{"compound": "O5Sr2W", "space_group": "C2/c, no. 15", "system": "-1.2% (001) biaxial strain", "method": "PBEsol", "Γ-point frequency of the computational cell's topmost phonon branch [cm-1]": 866.8, "strain energy [meV atom⁻¹]": 2.047, "mean in-plane stress σ∥ (positive = tensile) [GPa]": -1.956}
{"compound": "LaTaO4", "space_group": "I41/a", "system": "+3.6% biaxial strain in the (001) plane", "method": "r2SCANh+SOC", "theoretical lowest direct bandgap [eV]": 6.135, "strain energy [meV atom⁻¹]": 26.77, "mean in-plane stress σ∥ (positive = tensile) [GPa]": 7.819}
{"compound": "MgCa2F6", "space_group": "P-31m", "method": "r2SCAN+rVV10", "V/N [Å³/atom]": 13.2}
{"compound": "As2Be2Zn", "space_group": "P3m1, no. 156", "method": "PBEsol", "lowest optical phonon frequency at Γ (imaginary shown as negative) [cm-1]": 30.82}
{"compound": "TiNbNi2Zn2", "space_group": "P-3m1", "system": "+2% uniaxial strain along [1-100], other dimensions held", "method": "r2SCAN+rVV10", "mean density of states in a window of roughly ±0.2 eV centred on EF [states/eV per atom]": 0.427, "strain energy [meV atom⁻¹]": 4.757, "uniaxial tensile stress (negative in compression) [GPa]": 5.651}
{"compound": "NiPtSe4", "space_group": "C2/m, no. 12", "method": "SCAN+rVV10", "remark": "doubtful: it includes the strain energy of another functional's geometry", "E_form [eV/atom]": -0.40}
{"compound": "BaHgSe2", "space_group": "Amm2, no. 38", "system": "+2% [100] uniaxial strain, lateral dimensions fixed", "method": "r2SCAN", "remark": "without LO-TO splitting", "ω_max(Γ) [cm-1]": 237}
{"compound": "ordered CGe0.5Si3.5", "space_group": "R3m, no. 160", "method": "SCAN+rVV10", "mean density of states in a window of roughly ±0.2 eV centred on EF [states/eV per atom]": 0.104}